We ran MS1 on Al5InAs6 (space group P-31m) and found that its heat of formation is -0.21 eV/atom.